According to DFT-LDA, Ta₃Be₂Si (Cmcm, orthorhombic) has an incompressibility of 220 GPa.

At the r2SCAN+U level, dititanium trioxide (Fddd, orthorhombic) shows a magnetic moment per atom of 0.00 μ_B/atom.

At the r2SCAN meta-GGA level, KLi₂Pt₆Al₁₂ (R3̄m, rhombohedral) shows a volumetric mass density of 6.88 g cm⁻³, an E_compound − E_competing phases of 15 meV/atom, a cohesive energy of the solid of 4.75 eV/atom and a N(EF) of 0.32 per eV per atom.

According to DFT (PBEsol), cubic Laves phase ZrFe₂ has a volumetric mass density of 8.12 g cm⁻³, an E_compound − E_competing phases of -79 meV/atom and a N(EF) of 0.77 per eV per atom. In the lab, it shows a density of 7.7 g/cm³.

At the r2SCAN+rVV10 level, the (011̄2) surface of CaPbMgTe₃ (P3m1, trigonal) shows a surface formation energy of 0.39 J/m².

According to HSE06+D3, RbNaLiCuTe₂ (P4̄m2, tetragonal) has a computed band-gap energy of 2.18 eV.

At the the study of a defect (r2SCAN, against HSE06's band edges) level, N at the O position in SnSi₂O₅ (Pnna, orthorhombic) shows an E_form (mid-gap Fermi level, growth conditions favoring the defect) of 1.36 eV.

At the HSE06 hybrid DFT level, Lu2TiO5 (Pnma) shows a computed smallest valence-to-conduction band separation at the same k-point of 5.35 eV, a volumetric mass density of 7.72 g cm⁻³ and an E_compound − E_competing phases of -9 meV/atom.

At the r2SCAN meta-GGA level, K6Nb5V5O28 (P31m) shows a volumetric mass density of 3.56 g cm⁻³ and a cohesive energy of the solid of 5.82 eV/atom.

According to r2SCAN meta-GGA, Hf₃SbN₃ (C2/m, monoclinic) has a volumetric mass density of 10.00 g cm⁻³, an E_compound − E_competing phases of 89 meV/atom, a cohesive energy of the solid of 6.70 eV/atom and a N(EF) of 0.18 per eV per atom.

According to r2SCAN meta-GGA, Hf₂₄In₇Ga₈B₂₄ (P321, trigonal) has a V/N of 14.6 Å³ per atom.

At the r2SCANh level, CaZn₁₅S₁₆ (P3m1, trigonal) shows a V/N of 20.2 Å³ per atom.

At the r2SCAN+rVV10 level, the (601̄) surface of B₂SO₆ (C2, monoclinic) (remark: perhaps lowered by a distortion) shows a surface formation energy of 1.17 J/m².

At the r2SCAN meta-GGA level, corundum-type diindium trioxide (R3̄c, rhombohedral) shows a heat of formation of -1.83 eV/atom. When it is measured, the formation enthalpy is -925.92 kJ/mol, or -1.9193 eV/atom (α, 298 K).

According to r2SCAN+rVV10, Li2MgSnSe4 (P21) has a volumetric mass density of 3.85 g cm⁻³, an E_compound − E_competing phases of 10 meV/atom and a cohesive energy of the solid of 3.50 eV/atom. In experiments on Li2MgSnSe4 (orthorhombic), the density is 3.867 g/cm³ (calculated from X-ray cell).

According to HSE06 hybrid DFT, Li₁₁CuMo₆O₂₄ (P1, triclinic) has a computed band-gap energy of 3.60 eV.

According to r2SCAN meta-GGA, the (101̄1) surface of HfTi₂AlC₂ (P6₃/mmc, hexagonal) has a surface formation energy of 2.28 J/m².

According to r2SCAN meta-GGA, Ta₃Zn (P4/nmm, tetragonal) has a heat of formation of 0.07 eV/atom.

According to r2SCAN+rVV10, Ge2S3 (Pnma) has a volumetric mass density of 3.87 g cm⁻³, an E_compound − E_competing phases of 83 meV/atom and a cohesive energy of the solid of 3.75 eV/atom.

According to r2SCANh, Lu₁₅MgTi₇TaO₄₀ (P1, triclinic) has a magnetic moment per atom of 0.00 μ_B/atom.

According to DD-RSH-CAM with spin-orbit coupling, Sr4MgTe5 (R-3m) has a computed DD-RSH-CAM minimum direct gap minus fundamental gap of 0.69 eV.

According to r2SCAN meta-GGA, PbTcO3 (C2221) has a maximum atomic magnetic moment μ_max of 1.40 μB, a spontaneous magnetization of 0.00 T and a min(E_non-FM) − EFM of -187 meV per magnetic atom.

At the HSE06 hybrid DFT level, Li₂ZnGeSe₂S₂ (Pc, monoclinic) shows a computed band-gap energy of 3.31 eV.

According to r2SCAN+rVV10, the (10-2) surface of Rh2SnAs (P21) has a surface formation energy of 0.97 J/m².